crystal	case	method	remark	result
elementary step chain-C6* → 2 CCC* over Mo(110)	chain-C6: a chain of bare carbon atoms	RPBE//rev-vdW-DF2	-	activation energy (E_a) relative to the adsorbed reactant state 1.31 eV
glassy InGaZnO₄	O atom (bonded to 3 In and 1 Zn; 3.34 Å from the defect) at an O vacancy (charge 0; the missing O was bonded to 1 In, 1 Ga and 1 Zn; nearest metals Ga at 1.7 Å, Zn at 1.8 Å, In at 2.4 Å, Zn at 3.2 Å and In at 3.4 Å)	LAK on r²SCAN geometries	such values missed their lab check; a learned potential made the glass	C_Q(¹⁷O) 4.43 MHz